Calculated properties

When Rh₂TbGe₂ (I4/mmm) is calculated with r2SCAN, the Bader partial charge averaged over Tb sites is 1.66 e, the Bader partial charge averaged over Rh sites is -0.68 e and the Bader partial charge averaged over Ge sites is -0.16 e.

We ran r2SCAN on NaSbS₂O₈ (C2/m) and found that its O 2p electron count per atom (filled states) is 4.9 and its centre of gravity of the occupied O 2p states with respect to the top of the valence band is -3.74 eV.

When Al₅Pt₃Y (Pnma) is calculated with r2SCAN, the minimum Pt–Al interatomic distance is 2.47 Å and the minimum Y–Pt interatomic distance is 3.18 Å.

We ran r2SCAN on Ag₉Pd₄Ca₁₁ (Cmmm) and found that its EFG Vzz (Pd) is 6.89 ×10²¹ V/m², its electric field gradient asymmetry η at the palladium nucleus is 0.57, its Pd NQCC (absolute value) is 110 MHz and its highest NQR transition frequency for Pd is 31.2 MHz.

We ran r2SCAN on ZnCo₅ (P6̄2m) and found that its elastic stiffness constant C11 is 315 GPa, its elastic stiffness constant C12 is 169 GPa, its elastic stiffness constant C13 is 109 GPa, its elastic stiffness constant C33 is 380 GPa and its elastic stiffness constant C44 is 80.1 GPa.

When TaZrB₄ (P6/mmm) is calculated with r2SCAN, the formation energy from the elements is -0.89 eV atom⁻¹.

When NiMg₄Sb (Immm) is calculated with r2SCAN, the hyperbolic spectral bandwidth Δ(ħω) is 0.00 eV and the average imaginary part of the interband relative permittivity (800–2500 nm) is 28.

When Li4Yb(BO3)2 (Pnnm) is calculated with r2SCAN, the interband threshold energy Eib is 1.16 eV, the solar energy absorption of an opaque layer is 91 %, the light transmittance τv of a 10 nm layer is 88 %, the hyperbolic spectral bandwidth Δ(ħω) is 0.00 eV and the average imaginary part of the interband relative permittivity (800–2500 nm) is 0.62.

When AgPSe₂ (P2₁2₁2₁) is calculated with r2SCAN+rVV10, the elastic stiffness constant C44 is 11.8 GPa, the elastic stiffness constant C55 is 9.6 GPa and the elastic stiffness constant C66 is 7.2 GPa.

We ran r2SCAN on MnGe2 (I4/mcm) and found that its Mn 3d electron count per atom (filled states) is 5.9, its band center ε_3d − EF of occupied Mn states is -2.26 eV, its Ge 4s electron count per atom (filled states) is 1.5, its band center ε_4s − EF of occupied Ge states is -8.22 eV, its Ge 4p electron count per atom (filled states) is 2.7 and its band center ε_4p − EF of occupied Ge states is -3.75 eV.

When BiLa₃ (Pm3̄m) is calculated with r2SCAN+rVV10, the formation energy from the elements is -0.63 eV atom⁻¹.

We ran r2SCAN+rVV10 on La₃CBi (Pm3̄m) (remark: metallic, and in good metals electrons carry most of the heat) and found that its B/G is 1.62, its speed of sound (longitudinal) is 4.02 km/s, its transverse speed of sound is 2.34 km/s, its average speed of sound is 2.60 km/s, its TD is 254 K and its minimum lattice contribution to the thermal conductivity is 0.52 W/(m·K).

We ran r2SCAN on CoMg₃Y₃ (Fd3̄m) and found that its minimum Y–Co interatomic distance is 2.69 Å and its NN Mg–Mg separation is 3.04 Å.

We ran r2SCAN+rVV10 on CN₃SO₂F₃ (P2₁/c) and found that its C 2p electron count per atom (filled states) is 1.4, its centre of gravity of the occupied C 2p states with respect to the top of the valence band is -7.55 eV, its N 2p electron count per atom (filled states) is 3.0, its centre of gravity of the occupied N 2p states with respect to the top of the valence band is -3.94 eV, its S 3p electron count per atom (filled states) is 1.7 and its centre of gravity of the occupied S 3p states with respect to the top of the valence band is -6.22 eV.

We ran r2SCAN on MnCuLaSe₃ (P2₁/m) and found that its electron effective mass m* is 0.64 m₀.

We ran r2SCAN on RuW₂B₂ (Immm) and found that its W 5d electron count per atom (filled states) is 4.8, its band center ε_5d − EF of occupied W states is -3.70 eV, its Ru 4d electron count per atom (filled states) is 7.2, its band center ε_4d − EF of occupied Ru states is -3.81 eV, its B 2p electron count per atom (filled states) is 2.5 and its band center ε_2p − EF of occupied B states is -5.40 eV.

We ran r2SCAN on the 121Sb nuclear gamma resonance (NGR) spectrum of Cu₃Ru₆Sb₈ (P3̄m1) and found that its ⟨δ⟩ relative to InSb is 0.71 mm/s.

We ran r2SCAN+rVV10 on C16H12N2NiO8S4 (P-1) and found that its minimum H–O interatomic distance is 1.01 Å, its minimum N–H interatomic distance is 1.03 Å, its minimum H–C interatomic distance is 1.08 Å, its minimum C–O interatomic distance is 1.21 Å, its NN C–C separation is 1.38 Å and its minimum C–S interatomic distance is 1.70 Å.

When Ru₂Ca₂As₂N (C2/m) is calculated with r2SCAN, the ε2^inter(3 eV) is 11 and the ε2^inter(5 eV) is 6.9.

We ran r2SCAN+rVV10 on RbCuHfTe3 (P21/m) and found that its Bader partial charge averaged over Rb sites is 0.79 e, its Bader partial charge averaged over Cu sites is 0.18 e, its Bader partial charge averaged over Hf sites is 1.85 e and its Bader partial charge averaged over Te sites is -0.94 e.

When RbCdI₃·H₂O (Cc) is calculated with r2SCAN+rVV10, the elastic stiffness constant C46 is -0.1 GPa.

We ran r2SCAN on RhYH₃ (Cmcm) and found that its Bader partial charge averaged over Y sites is 1.92 e, its Bader partial charge averaged over Rh sites is -0.60 e and its Bader partial charge averaged over H sites is -0.44 e.

When ScSe₂ (P1̄) is calculated with HSE06, the calculated direct band gap is 2.31 eV and the calculated band gap with SOC is 1.61 eV.

We ran r2SCAN on Sn₂RhMgSr (P4/nmm) and found that its abs. cross section per particle volume (small sphere in water, 400–700 nm) is 23 μm²/μm³ and its abs. cross section per particle volume (small sphere in water, 700–1350 nm) is 8.3 μm²/μm³.

We ran r2SCAN on lithium hexafluorozirconate (Li₂ZrF₆) (C2/c) and found that its Bader partial charge averaged over Li sites is 0.92 e, its Bader partial charge averaged over Zr sites is 2.90 e and its Bader partial charge averaged over F sites is -0.79 e.

We ran r2SCAN+rVV10 shifted to the HSE06 gap on BaCsAs (Pnma) and found that its long-wavelength limit of the optical refractive index n∞ is 2.60, its high-frequency dielectric constant is 6.76, its refractive index at a wavelength of 589 nm is 3.17, its birefringence Δn at long wavelengths is 0.071, its birefringence value (Δn) at λ = 589 nm is 0.252 and its direct absorption edge (α = 1 μm⁻¹) is 2.16 eV.

We ran r2SCAN on Al₅Mn₃ (I4/mmm) and found that its ħω_p is 3.49 eV, its root-mean-square Fermi velocity is 4.74 ×10⁵ m/s, its product of resistivity and mean free path is 20.4 ×10⁻¹⁶ Ω m², its lowest plasma frequency ωp is 3.42 eV, its maximum Drude plasma frequency is 3.52 eV and its electrical resistivity times electron mean free path (ρ·λ) for transport along the best axis is 20.1 ×10⁻¹⁶ Ω m².

We ran r2SCAN on Al₄CuPd₃Ca₂ (P4̄m2) and found that its Ca 3d partial density of states at the Fermi level per eV per Ca atom is 0.44, its Pd 4d partial density of states at the Fermi level per eV per Pd atom is 0.20, its Cu 3d partial density of states at the Fermi level per eV per Cu atom is 0.098 and its Al 3p partial density of states at the Fermi level per eV per Al atom is 0.57.

When TcFeSr₂O₆ (I4/m) is calculated with r2SCAN+U, the Bader partial charge averaged over Sr sites is 1.64 e, the Bader partial charge averaged over Fe sites is 1.91 e, the Bader partial charge averaged over Tc sites is 2.34 e and the Bader partial charge averaged over O sites is -1.25 e.

We ran r2SCAN on orthorhombic Pr₂SiO₄Te (remark: 4f levels left out) and found that its bandgap pressure coefficient αP is 9.4 meV/GPa, its calculated hydrostatic deformation potential of the gap (dE_g/dlnV) is -1.06 eV, its calculated hydrostatic deformation potential of the lowest direct gap (dE/d ln V) is -1.06 eV and its bulk modulus (K) is 113 GPa.

When RuNa₂O₃ (C2/c) is calculated with r2SCAN, the valence-band separation Ev1 − Ev2 within the VBM spin channel is 0.01 eV.

When Sc3Pd5Ag (P63/mcm) is calculated with r2SCAN, the ħω_p is 4.68 eV, the root-mean-square Fermi velocity is 5.50 ×10⁵ m/s, the product of resistivity and mean free path is 13.0 ×10⁻¹⁶ Ω m², the lowest plasma frequency ωp is 4.57 eV, the maximum Drude plasma frequency is 4.88 eV and the electrical resistivity times electron mean free path (ρ·λ) for transport along the best axis is 12.1 ×10⁻¹⁶ Ω m².